Simulation summary

(11-20)-oriented CuPt-ordered GaInSb₂ surface, d_slab = 4.5 Å by PBE → electron affinity (EA) 3.83 eV
(11-20)-oriented InF₃ surface (space group R-3c), d_slab = 13.5 Å by HSE06@PBE → electron affinity (EA) 6.31 eV
(11-20)-oriented SnGe₂S₃ surface (space group P3m1), d_slab = 5.8 Å by PBE → electron affinity (EA) 3.93 eV
(11-20)-oriented InAlCO surface (space group P3m1), d_slab = 8.7 Å by PBEsol → electron affinity (EA) 4.71 eV
(010)-oriented AlGa₂Sb₃ surface (space group Imm2), d_slab = 19.5 Å by r²SCAN → electron affinity (EA) 4.08 eV
BiSbSeTe₂ (space group R3m), nanosheet, N = 2 layers by PBE+D3(BJ) (remark: doubtful) → electron affinity (EA) 4.54 eV
Si₂GeP₃, nanosheet by HSE06 → electron affinity (EA) 3.71 eV
(11-20)-oriented CuPt-ordered AlGaAs₂ surface (space group R3m), d_slab = 8.1 Å by r²SCAN → electron affinity (EA) 4.04 eV
argutite (GeO₂), (001) face, d_slab = 4.3 Å by PBEsol → electron affinity (EA) 6.24 eV
MoSSe (space group P6₃mc), nanosheet, 1L nanosheet by r²SCAN (remark: doubtful) → electron affinity (EA) 3.69 eV
(001)-oriented HfBa₂O₄ surface (space group I4/mmm), d_slab = 20.4 Å by PW91 → electron affinity (EA) 1.01 eV
lonsdaleite (C) (space group P63/mmc), (10-10) surface, 8.7 Å film, hydrogen-capped by vdW-DF → electron affinity (EA) 0.47 eV
(11-20)-oriented HfZnO₃ surface (space group R3c), d_slab = 7.9 Å by PBEsol → electron affinity (EA) 3.55 eV
(110)-oriented anatase-type ZrO₂ surface (space group I4₁/amd), d_slab = 7.1 Å by PBE → electron affinity (EA) 2.65 eV; vs experimental value: ZrO2 (phase not stated): electron affinity 2.4 eV
(0001)-oriented ilmenite SnCdO₃ surface (space group R-3), d_slab = 10.0 Å by PBEsol → electron affinity (EA) 4.76 eV
SiAs, nanosheet by WC → electron affinity (EA) 3.54 eV
(110)-oriented CdMg₂O₃ surface (space group I4/mmm), d_slab = 4.4 Å by PBE → electron affinity (EA) 3.15 eV
InCu3O2 (space group R-3m), (0001) surface, 9.8 Å film by PBE+U → electron affinity (EA) 3.99 eV
(101)-oriented In₂Ba₃O₆ surface (space group I4/mmm), d_slab = 12.4 Å by PBEsol → electron affinity (EA) 3.47 eV
MgSe, film, in (11-20) orientation,, ca. 8 Å thick, outermost selenium exchanged for sulfur by PW91 → electron affinity (EA) 3.45 eV
SnGeSe₄ (space group P2/m), nanosheet, N = 4 layers by PBE+D3(BJ) → electron affinity (EA) 5.64 eV
ZnTiO3 (space group Pna21), (010) surface, 5.1 Å film by r²SCAN → electron affinity (EA) 3.41 eV
Bi2Te2S (space group R3m), sheet, 2 layers by r²SCAN (remark: doubtful) → electron affinity (EA) 4.03 eV
(100)-oriented ZnMgO₂ surface (space group Ama2), d_slab = 8.2 Å by PBE → electron affinity (EA) 3.72 eV
(100)-oriented body-centered tetragonal ZnO surface, d_slab = 8.3 Å by r²SCAN → electron affinity (EA) 4.14 eV; vs experimental value: ZnO (P63mc): electron affinity 4.35 eV (approximate)
W2S3Se (space group Cm), sheet, 1 layer by rev-vdW-DF2 → electron affinity (EA) 3.67 eV
(0001)-oriented beta-Ge₃N₄ surface (space group P6₃/m), d_slab = 4.6 Å by PBEsol → electron affinity (EA) 5.67 eV
(100)-oriented Cu₂NI surface (space group C2), d_slab = 9.3 Å by RPBE → electron affinity (EA) 5.55 eV
Mg2SSe (space group R3m), (11-20) surface, 8.3 Å film by LDA → electron affinity (EA) 3.73 eV
Al2GeSiO7 (space group Cm), (010) surface, 7.8 Å film by r²SCAN → electron affinity (EA) 4.20 eV
PtSn₂S₄Se₂ (space group C2/m), nanosheet, N = 2 layers by optB88-vdW → electron affinity (EA) 5.24 eV
BiSrS₂F (space group P4/nmm), nanosheet, 1L nanosheet by r2SCAN+rVV10 → electron affinity (EA) 4.19 eV